DFT results

crystal & symmetry & method & ε1 at 633 nm & absorptive part ε2 of the complex permittivity for 633 nm light \\
\hline
orthorhombic AuLaSi₂ & Cmcm & r²SCAN & -2.3 & 18 \\
tetragonal NbPt₅Zn₄ & P4/mmm & r²SCAN & -8.0 & 19 \\
Ba2Pd17 & R-3m & r²SCAN & -7.7 & 18 \\
tetragonal AgTaZr & P4/nmm & r²SCAN & 5.7 & 23 \\
La2Ni2Ga & P4/mbm & r²SCAN & -1.3 & 20 \\
rhombohedral CaMgPd₄Sn₂ & R-3m & r²SCAN & -5.9 & 9.1 \\
tetragonal Co₂FeNi & P4/mmm & r²SCAN & -8.4 & 25 \\
tetragonal NiRh₅Zn₄ & P4/mmm & r²SCAN & -3.7 & 17 \\
orthorhombic Bi₃Cs₂ & Fmmm & r²SCAN+rVV10 & 2.9 & 6.3 \\
orthorhombic CuIr₂Mg₃ & Cmmm & r²SCAN & -8.0 & 18 \\
AgAl7 & R-3m & r²SCAN & -49 & 29 \\
orthorhombic GaMgRb₂Sb₂ & Ibam & r²SCAN+rVV10 & 11 & 12 \\
Ca2ZnAl3 & Cm & r²SCAN & 2.6 & 30 \\
orthorhombic AlIn₅Y₆ & Cmmm & r²SCAN & -4.0 & 26 \\
Sr4Ir2Ga3 & C2/m & r²SCAN & -4.0 & 12 \\
orthorhombic BaRuSb₂ & Cmcm & r²SCAN+rVV10 & 1.2 & 12 \\
orthorhombic Ga₃PdRu₂ & Cmmm & r²SCAN & 5.6 & 20 \\
orthorhombic P₂PdSr & Cmcm & r²SCAN & -4.0 & 7.3 \\
tetragonal AuNTiZr₂ & P4/mmm & r²SCAN & 2.5 & 21 \\
orthorhombic Mg₆Pd₅Rh & Cmmm & r²SCAN & -9.4 & 13 \\
monoclinic Li₂O₁₃V₆ & C2/m & r²SCAN+U & 5.5 & 2.0 \\
orthorhombic DyGe₂Ir & Immm & r²SCAN & 7.9 & 14 \\
cubic FeGeMnV & F-43m & r²SCAN & 33 & 63 \\
triclinic Ba₂Bi₄Sn₃ & P-1 & r²SCAN+rVV10 & 0.30 & 17 \\
hexagonal Ag₃Pd₂Sc₃ & P-62m & r²SCAN & -5.5 & 14 \\
Ti4ZnInO2 & P-6m2 & r²SCAN & -1.5 & 22 \\
orthorhombic Al₂In₃Y₃ & Cmcm & r²SCAN & 1.3 & 20 \\
monoclinic Mo₂NiP₃ & C2/m & r²SCAN & 6.7 & 23 \\
rhombohedral PSnY₂ & R-3m & r²SCAN+rVV10 & 0.76 & 11 \\
orthorhombic Ga₄Mg₄Sr₃ & Immm & r²SCAN & 6.5 & 27 \\
monoclinic Ga₃IrY & P2₁/m & r²SCAN & -0.03 & 17 \\
tetragonal B₂Mg₂Rh₅Ti & P4/mbm & r²SCAN & 6.8 & 17 \\